According to WC, a neutral F interstitial in MgHgZnSe3 (space group P3m1) (24-atom cell, from the pure elements) (remark: doubtful: it includes the strain energy of another functional's geometry) has a formation energy of -2.7 eV.
According to BEEF-vdW, a Ca-on-Y substitution (Ca_{Y}) (next to 1 Ni and 6 Pt) in monoclinic Y3Pt2Ni (space group P2_1/m) (1 in every 12 substituted) has a density of states within about 0.4 eV of the Fermi level of 0.644 states/eV per atom.
At the HSE06 level, a neutral Ga-on-P antisite (site 3 of 4) in InGa3P2As2 (space group R3m) (48-atom cell) (remark: doubtful: the moment doesn't fit the electron count, so bands are partly filled on this k-mesh) shows a computed widest gap near the Fermi level of 0.513 eV, a computed gap between filled and empty levels of 0.000 eV, a net spin moment of the cell of 1 μB and a largest spin moment on one atom of 0.155 μB.
According to HSE06, a Zr-on-Hf substitution (Zr_{Hf}) in cubic HfRu3C (space group Pm-3m) (1 in every 8 substituted) has a density of states within about 0.4 eV of the Fermi level of 0.213 states/eV per atom.
At the r2SCAN level, the (100) surface of ZrTiSn (space group I4/mmm) (7.9 Å film) (remark: doubtful) shows a net magnetic moment of 0.5 μB/atom.
At the HSE06 level, the (10-10) surface of InGeO3 (space group P-31m) (13.9 Å film) shows a computed band gap of 2.5 eV.
At the r2SCAN+rVV10 level, a neutral Se monovacancy (V_{Se}) (site 3 of 3) in trigonal Na2Nb2Se3S (space group P3m1) (vs. pure elements, 32 atoms/cell) shows a formation energy of 4.1 eV.
At the HSE06 level, BaCu3O4 (space group Cmmm) (remark: doubtful) shows a largest spin moment on one atom of 0.645 μB.
According to rVV10, a neutral Mo vacancy (site 2 of 2) in WMo2SnS8 (space group P3m1) (36-atom cell, from the pure elements) has a formation energy of 5.1 eV.
According to PBEsol, the (100) face of tetragonal Sc2ZrAl5 (space group I4/mmm) (film thickness 6.1 Å) has a work function of 3.9 eV.
At the r2SCAN level, a Co-on-Fe substitution (Co_{Fe}) in tetragonal Zr3Fe (space group P4/mmm) (1 in every 8 substituted) shows a density of states within about 0.4 eV of the Fermi level of 1.084 states/eV per atom, a spin polarisation near the Fermi level of -12.43 %, a net spin moment of the cell of 8.27 μB and a largest spin moment on one atom of 1.732 μB.
According to PBEsol, Rb substituting for Ba (site 2 of 2) in 9R-BaRuO3 (space group R-3m) (1 in 6) has a density of states within about 0.4 eV of the Fermi level of 0.590 states/eV per atom.
At the HISS level, the (110) face of cubic MgFeRhPt (space group F-43m) (film thickness 6.4 Å) (remark: doubtful: the cells may be in different spin or electronic states, so their differences needn't come from the stated change) shows a work function of 4.2 eV.
According to LDA+U, a S-on-O substitution (S_{O}) in A-site-ordered perovskite LaRu4Cu3O12 (1 in every 24 substituted) has a density of states within about 0.4 eV of the Fermi level of 0.785 states/eV per atom.
According to r2SCAN, Ta3TiRu4 (space group Im-3m) has a volume of 15 Å³/atom.
At the r2SCAN level, a P-on-Bi substitution (P_{Bi}) (site 1 of 2) in monoclinic Sc4AsSbBi2 (space group P2/m) (1 in every 8 substituted) shows a density of states within about 0.4 eV of the Fermi level of 0.188 states/eV per atom.